Simulation summary

MACE-MPA-0 (machine-learned potential) gives Pb$_2$InTaO$_6$ in P4/mmm a volume per atom of 14 Å³/atom.
r2SCAN+rVV10 predicts that ReSTe in P$\bar{6}$m2 (at 4 GPa) has a total magnetic moment per atom of 0.1 μB per atom.
optB88-vdW predicts that InAlSe$_3$ in C2/m (remark: doubtful: the gap is so narrow that the bands may be crossed or inverted) has a calculated minimum direct band gap of 0.102 eV.
GGA-PBE gives WNb$_2$ in P$\bar{3}$m1 (ε$_{biax}$ = +1% in the (0001) plane, all other strains zero) (remark: without LO-TO splitting) a highest phonon wavenumber at q = 0 (without LO–TO splitting) of 205 cm-1.
HSE06@PBE predicts that PbZrO$_3$ in P4mm (ε$_{biax}$ = +1.5% in the (001) plane, all other strains zero) has a calculated minimum direct band gap of 3.631 eV.
GGA-PBE predicts that a 2D sheet of WSeTe (uniaxial strain of +1% parallel to the shortest primitive vector) has an electron affinity (EA) of 3.4 eV.
LDA gives SrNbAsS$_6$ in P312 (remark: doubtful) a DOS near E$_F$ (about ±0.2 eV) of 0.258 states/eV per atom.
AM05 predicts that PtPdSi2 in Pmn21 has a DOS near E$_F$ (about ±0.2 eV) of 0.230 states/eV per atom.
GGA-PBE predicts that ZrTiO$_4$ in Pmn2$_1$ (-0.5% (001) biaxial strain) (remark: doubtful) has a conduction-band effective mass of 1.66 m_e.
PBE+U gives Pb$_2$ZrTiO$_6$ in R3m (remark: doubtful: it includes the strain energy of another functional's geometry) a relative total energy (Amm2 phase taken as zero) of 0.96 meV atom⁻¹.
HSE06@PBE predicts that a 2D sheet of Hf$_3$S$_4$Se$_2$ (-0.75% in-plane biaxial strain) has a calculated VBM–CBM gap of 1.7 eV.
r²SCAN predicts that Cd$_4$SnS$_3$Te$_2$ in I4mm has a ρ$_{calc}$ of 6.188 g/cc, an average nearest-neighbor distance ⟨d$_{NN}$⟩ of 2.672 angstrom, an a-axis length of 4.161 angstrom, a length of lattice vector c of 28.51 angstrom and a mean distance d$_{avg}$ of the 6 nearest atoms from the Cd site of 2.899 angstrom.